Computed values

At the r2SCAN meta-GGA level, C54 titanium digermanide (+2% [100] uniaxial strain) shows a density of states within about 0.2 eV of the Fermi level of 0.331 states/eV per atom, an energy relative to the unstrained cell of 4.005 meV/atom and a uniaxial stress, positive in tension of 4.086 GPa.
According to PBEsol+D3(BJ), In₄NSb₃ [Pmm2] has a density of states within about 0.2 eV of the Fermi level of 0.138 states/eV per atom.
According to DFT (PBEsol), NiPd₂Sn₄ [Cm] (ε_biax = -1.5% in the (010) plane) has a density of states within about 0.2 eV of the Fermi level of 0.384 states/eV per atom, an energy relative to the unstrained cell of 4.109 meV/atom and a mean in-plane stress, positive in tension of -2.284 GPa.
According to rev-vdW-DF2, HfTa₂S₂Se₄ [P3m1] (ε_biax = +3% in the (0001) plane) has a density of states within about 0.2 eV of the Fermi level of 0.671 states/eV per atom, an energy relative to the unstrained cell of 23.72 meV/atom and a mean in-plane stress, positive in tension of 5.417 GPa.
According to DFT-LDA, Na₂TaBr₆ [Fm-3m] has a density of states within about 0.2 eV of the Fermi level of 0.829 states/eV per atom.
At the LAK level, WPd2Au [R-3m] shows a density of states within about 0.2 eV of the Fermi level of 0.757 states/eV per atom and a mean Fermi velocity of 4.993 10⁵ m/s.
At the r2SCAN meta-GGA level, chrome carbide [Cmcm] shows a density of states within about 0.2 eV of the Fermi level of 0.690 states/eV per atom.
At the WC level, VCrCo₆ [P-6m2] shows a density of states within about 0.2 eV of the Fermi level of 0.953 states/eV per atom.
According to TPSS, BaCaSnBiO₆ [F-43m] (external pressure of 6 GPa) has a density of states within about 0.2 eV of the Fermi level of 0.106 states/eV per atom.
At the rev-vdW-DF2 level, iodine [I4/mmm] (external pressure of 6 GPa) shows a density of states within about 0.2 eV of the Fermi level of 0.471 states/eV per atom and a mean Fermi velocity of 12.81 10⁵ m/s.
According to DFT (PBEsol), Ta₂TiSiC₄ [P3m1] (ε_biax = +2% in the (10-10) plane) has a density of states within about 0.2 eV of the Fermi level of 0.482 states/eV per atom, an energy relative to the unstrained cell of 8.805 meV/atom and a mean in-plane stress, positive in tension of 5.548 GPa.
According to MN12-L, tantalum(IV) sulfide [R-3m] (sheared by +2.25% between the [11-20] and [0001] axes) has a density of states within about 0.2 eV of the Fermi level of 0.495 states/eV per atom and a mean Fermi velocity of 5.358 10⁵ m/s.
According to AM05, Nb₂W₅ [R-3m] has a density of states within about 0.2 eV of the Fermi level of 0.411 states/eV per atom.
According to rMS-RPBEl, MgTi₃Ni₄ [R-3m] has a density of states within about 0.2 eV of the Fermi level of 0.850 states/eV per atom.
According to DFT (PBEsol), Ga₂TeS [P4/mmm] has a density of states within about 0.2 eV of the Fermi level of 0.343 states/eV per atom.
At the r²SCAN+rVV10 level, Ti₅Fe₄Rh [P4/mmm] (remark: doubtful) shows a density of states within about 0.2 eV of the Fermi level of 0.485 states/eV per atom, a spin polarisation near the Fermi level of 34.50 % and a largest spin moment on one atom of 1.355 μB.